First-principles data

- Hf3Ni2SiGe3 (Cm): DFT-HSE06 average DOS within approximately ±0.4 eV of the Fermi level 0.282 states/eV per atom, excess enthalpy over a mechanical mixture of C2/m Hf3Ni2Si4 and C2/m Hf3Ni2Ge4 2.586 meV atom⁻¹
- RbK3Na2Li2Te4 (Fmm2): DFT-HSE06 me* 0.24 m₀
- Zr5Ga4 (P63/mcm), sodium replacing zirconium (NaZr) (14-fold site), 1 in 20: DFT-HSE06 average DOS within approximately ±0.4 eV of the Fermi level 0.669 states/eV per atom
- CaPtAl (P4/nmm), hafnium replacing calcium (HfCa), 1 in 8: DFT-r2SCAN average DOS within approximately ±0.4 eV of the Fermi level 0.521 states/eV per atom
- Hg3STe2(100) surface (Cmc21), 13.4 Å film: DFT-HSE06 (remark: doubtful: it includes the strain energy of another functional's geometry) surface energy per unit area 0.08 J m⁻²
- zinc-blende CdTe (F-43m), Ru substituting for Cd, 1 in 16: r²SCAN+D3(BJ)-ATM total magnetic moment per cell 2 μB, maximum spin magnetic moment on a single atom 1.496 μB
- ScZrTiAl (P4/nmm), neutral Zr-on-Ti antisite, 32-atom cell: DFT-PBEsol average DOS within approximately ±0.4 eV of the Fermi level 0.990 states/eV per atom
- HfZrO4 (P4/nbm): DFT-PBEsol formation enthalpy -3.50 eV per atom
- D022 NbPd3 (I4/mmm), Cd substituting for Nb, 1 in 9: DFT-r2SCAN lattice parameter along the a axis 3.917 angstrom, lattice parameter c 8.000 angstrom, average bond length at the dopant site (12 nearest neighbors) 2.840 angstrom, change in average atomic volume 0.476 %
- W4MoS6Te4, chlorine replacing sulfur (ClS) (site 2 of 6) in a sheet, 1 in 18: DFT-PBEsol (remark: doubtful) total magnetic moment per cell 1 μB, maximum spin magnetic moment on a single atom 0.187 μB
- Sr2CdSb2(110) surface (Cmc21), 9.1 Å film: PET-OMAD-S (machine-learned potential) surface energy per unit area 0.72 J m⁻²
- NiAu(110) surface (P4/nmm), 8.0 Å film: DFT-HSE06 (remark: doubtful: the cells may be in different spin or electronic states, so their differences needn't come from the stated change) average DOS within approximately ±0.2 eV of the Fermi level 0.243 states/eV per atom, spin polarization ratio near the Fermi energy 6.71 %, maximum spin magnetic moment on a single atom 0.994 μB
- Heusler TaCo2Al, copper replacing aluminum (CuAl), 1 in 8: DFT-r2SCAN lattice parameter along the a axis 5.905 angstrom, average bond length at the dopant site (8 nearest neighbors) 2.592 angstrom, change in average atomic volume -0.854 %
- Ba4Mg4Al3Ga (I4mm): PET-OMAD-S (machine-learned potential) atomic volume 30.8 A^3/atom
- Pt3Ni5 (Cmmm), gold replacing platinum (AuPt) (next to 8 Ni and 4 Pt), 1 in 12: N12 average DOS within approximately ±0.4 eV of the Fermi level 1.573 states/eV per atom, spin polarization ratio near the Fermi energy -40.76 %, total magnetic moment per cell 15.28 μB, maximum spin magnetic moment on a single atom 0.666 μB
- NaRhS2 (P-3m1): AM05 elastic modulus C44 29.15 GPa, Poisson's ratio (Voigt–Reuss–Hill average) 0.281, longitudinal acoustic velocity (polycrystalline average) 5.272 km s⁻¹, polycrystalline shear wave velocity 2.908 km s⁻¹, Debye temperature ΘD from the average sound velocity 370.0 K
- BiSbWO6 (Cm): DFT-PBEsol average distance from Bi to its 6 nearest neighbors 2.425 angstrom, average distance from Sb to its 6 nearest neighbors 2.372 angstrom
- Mg3BN3 (P63/m), (0001) surface, 4.5 Å film: r²SCAN+D4 surface energy per unit area 0.90 J m⁻²
- Ca6RuO8 (I4/mmm), neutral ruthenium antisite on the calcium site (RuCa), 30-atom cell, from the pure elements: MACE-MPA-0 (machine-learned potential) E_form 6.10 eV
- SrRhO6I(11-20) surface (P312), 5.2 Å film: BEEF-vdW (remark: doubtful: it includes the strain energy of another functional's geometry) surface energy per unit area 0.72 J m⁻²
- GeSi3C3Sn (Amm2), arsenic replacing carbon (AsC) (4-fold site), 1 in 12: r²SCAN-L average DOS within approximately ±0.4 eV of the Fermi level 0.112 states/eV per atom
- alpha-Nb2C (Pnma): HISS average DOS within approximately ±0.4 eV of the Fermi level 0.187 states/eV per atom
- Ta2NiSi2 (C2/m): MACE-MPA-0 (machine-learned potential) atomic volume 14.0 A^3/atom
- Ag4SSe (P4mm), cobalt replacing silver (CoAg), 1 in 16: DFT-PBEsol total magnetic moment per cell 2 μB, maximum spin magnetic moment on a single atom 1.659 μB